First-principles data

Task: estimate the PET-OMAD-S (machine-learned potential) result for PbCdSnSe3 (P3m1).
Answer: bulk modulus B 55 GPa

Task: estimate the DFT (PBEsol) result for CsKGe2Sb2 (P3m1).
Answer: lowest zone-center optical phonon frequency (negative if imaginary) 36.54 cm⁻¹, energy at which optical absorption first reaches 10 per micrometre 1.381 eV, R at 589 nm 42.12 %, index of refraction n for 589 nm light 4.230, extinction coefficient κ (λ = 589 nm) 1.371 and index of refraction n for 193 nm light 0.886

Task: estimate the r2SCAN meta-GGA result for VCo (Pm-3m) (under uniaxial strain of +1.5% in the [111] direction).
Answer: mean atomic volume 12.1 Å^3/atom

Q: What does DFT (PBEsol) give for Fe4Co8Ga3Si (Pm-3m)?
A: The ΔH_f is -0.29 eV atom⁻¹.

Task: estimate the DFT (PBEsol) result for BaAg2HfTeS2Se (P1).
Answer: mass per unit volume 6.213 g/cm3, ⟨d_NN⟩ 2.594 Å, a 6.477 Å, b-axis lattice constant 6.524 Å, cell length c 6.561 Å and average distance from the Hf site to its 4 nearest neighbors 2.518 Å

Task: estimate the EAM (force field) result for Au3Al5 (Pmmm) (remark: without LO-TO splitting).
Answer: highest phonon wavenumber at q = 0 (without LO–TO splitting) 254 cm⁻¹

Q: What does DFT (PBEsol) give for Cd3SnZnTe5 (R3m)?
A: The ΔH_f is -0.26 eV atom⁻¹.

Task: estimate the PET-OMat-S (machine-learned potential) result for TaCo (P21/m).
Answer: ΔH_f -0.24 eV atom⁻¹

Task: estimate the r2SCAN+D3(BJ) result for C18H10Cl2O2Se2 (P-1) (at 1 GPa) (remark: doubtful).
Answer: electron effective mass 5.50 m_0

Q: What does DFT (PBEsol) give for V5Al (C2/m) (remark: without LO-TO splitting)?
A: The highest phonon wavenumber at q = 0 (without LO–TO splitting) is 356 cm⁻¹.

Task: estimate the SCAN result for PtNO2F6 (Cmmm).
Answer: net magnetic moment μ 0.10 μB/atom

Q: What does r2SCAN meta-GGA give for Hg4MgSe4Te (Imm2)?
A: The mean atomic volume is 30.3 Å^3/atom.

Q: What does DFT (PBEsol) give for HfV8Mo2W (P3m1) (at a pressure of 2.5 GPa)?
A: The mean atomic volume is 14.1 Å^3/atom.

Task: estimate the vdW-DF2 result for W2ReS4Se2 (Cm).
Answer: near-Fermi-level density of states (DOS, window half-width ≈ 0.2 eV) 0.515 states/eV per atom

Task: estimate the PET-OMAD-S (machine-learned potential) result for TiAu6Pb (C2/m).
Answer: lowest zone-center optical phonon frequency (negative if imaginary) 46.19 cm⁻¹

Q: What does optPBE-vdW give for Pd2NiSn4 (C2/m)?
A: The mean atomic volume is 21.1 Å^3/atom.

Q: What does HISS give for VW4S6Se4 (P3m1)?
A: The largest local spin magnetic moment μ_spin is 1.745 μB.

Task: estimate the r2SCAN meta-GGA result for PbMgSn3Se2Te3 (Amm2) (+1% biaxial strain in the (001) plane, other dimensions held).
Answer: mean biaxial stress (tension positive) 1.149 GPa

Task: estimate the HSE06 hybrid DFT result for ordered SnS0.5Te0.5 (Amm2).
Answer: computed band gap E_g 0.40 eV

Task: estimate the DFT-LDA result for CrF6 (R-3).
Answer: mean atomic volume 10.8 Å^3/atom

Task: estimate the DFT-LDA result for Hf3SSe2Te3 (P3m1) (-1.6% isotropic strain within the (0001) plane).
Answer: near-Fermi-level density of states (DOS, window half-width ≈ 0.2 eV) 0.254 states/eV per atom

Q: What does DFT-LDA give for TaCoSi (F-43m)?
A: The energy at which optical absorption first reaches 10 per micrometre is 1.778 eV, the R at 589 nm is 50.77 %, the index of refraction n for 589 nm light is 5.753, the extinction coefficient κ (λ = 589 nm) is 1.070, the index of refraction n for 193 nm light is 1.864 and the extinction coefficient κ (λ = 193 nm) is 2.990.

Task: estimate the HSE06 hybrid DFT result for Hf4Pt3Ag (Pm).
Answer: mean atomic volume 19.0 Å^3/atom

Q: What does DFT (PBEsol) give for CaLaGaPb (Amm2)?
A: The near-Fermi-level density of states (DOS, window half-width ≈ 0.2 eV) is 0.592 states/eV per atom, the avg. Fermi velocity v_F is 3.047 10⁵ m/s, the polycrystalline shear modulus in the Voigt-Reuss-Hill approximation is 27.19 GPa, the Young's modulus (Voigt–Reuss–Hill average) is 68.87 GPa, the Poisson's ratio (Hill) is 0.266 and the longitudinal sound velocity v_l (polycrystalline) is 3.627 km s⁻¹.